{"formula": "BaC₂", "sg": "C2/c", "xc": "HSE12s", "computed lowest direct bandgap [eV]": 3.447}
{"formula": "Ta₂SnS₄Te₂", "sg": "P3m1", "xc": "LDA", "DOS within ~0.2 eV of EF [states/eV per atom]": 0.675}
{"formula": "In₄Ga₂AlP₇", "sg": "R3m", "case": "+1% [11̄00] uniaxial strain", "xc": "HSE06", "computed E_gap [eV]": 1.5}
{"formula": "ZnS", "sg": "P63/mmc", "xc": "mTASK", "computed lowest direct bandgap [eV]": 2.589, "experiment": "ZnS (zinc blende, F-43m): band gap = 3.7 eV"}
{"formula": "Zn4HgS2Te3", "sg": "Cm", "xc": "PBEsol+D3", "computed E_gap [eV]": 0.5}
{"formula": "Pb₂SiC", "sg": "R3m", "case": "at 1 gigapascals", "xc": "HISS", "DOS within ~0.2 eV of EF [states/eV per atom]": 0.216}
{"formula": "Ta₂Nb₂C₅", "sg": "Cm", "case": "under biaxial strain of -2.4% in the (001) plane", "xc": "PET-OMat-S (machine-learned potential)", "atomic volume [Å³/atom]": 12}
{"formula": "Mo₂VReTe₈", "sg": "Imm2", "case": "+2% biaxial strain parallel to (010), zero out-of-plane strain", "xc": "r2SCAN+rVV10", "remark": "doubtful: the gap is so narrow that the bands may be inverted", "average electron effective mass [m₀]": 1.55}
{"formula": "NaCa₂AlSe₄", "sg": "I4̄2m", "xc": "WC", "computed lowest direct bandgap [eV]": 2.439}
{"formula": "WPt7", "sg": "Fm-3m", "xc": "EAM (force field)", "remark": "without LO-TO splitting", "highest Γ-point phonon frequency [cm^-1]": 169}
{"formula": "Cd₂Sn₂Se₃Te", "sg": "Amm2", "xc": "r2SCAN+rVV10", "atomic volume [Å³/atom]": 27}
{"formula": "PrAgAl₃", "sg": "I4mm", "case": "under biaxial strain of -0.75% in the (100) plane", "xc": "BEEF-vdW", "magnetic moment per atom [μ_B/atom]": 0.5}
{"formula": "TaB", "sg": "Fm-3m", "case": "on the lattice of TaC", "xc": "AM05", "DOS within ~0.2 eV of EF [states/eV per atom]": 0.170, "average Fermi velocity [10⁵ m/s]": 6.862, "Hill shear modulus [GPa]": 217.9, "E_Hill [GPa]": 546.2, "second-order elastic constant C11 [GPa]": 853.8, "second-order elastic constant C12 [GPa]": 126.9}
{"formula": "CO₂", "sg": "R3̄c", "case": "at 1 gigapascals", "xc": "r2SCAN+rVV10", "computed lowest direct bandgap [eV]": 7.472}
{"formula": "CoAu₃", "sg": "Pm3̄m", "xc": "HSE06", "remark": "not the ground state", "atomic volume [Å³/atom]": 17}
{"formula": "MnFe6", "sg": "C2/m", "case": "+3% uniaxial strain along [010], other dimensions held", "xc": "r2SCAN", "remark": "not the ground state; doubtful: it relaxed to a cell whose proportions differ from the given one's by over 8%", "DOS within ~0.2 eV of EF [states/eV per atom]": 0.804, "spin polarization around the Fermi energy [%]": -64.75, "highest spin magnetic moment among all atomic sites [Bohr magnetons]": 3.563, "energy relative to the unstrained structure [meV atom⁻¹]": 8.545, "uniaxial stress (tension positive) [GPa]": 7.126}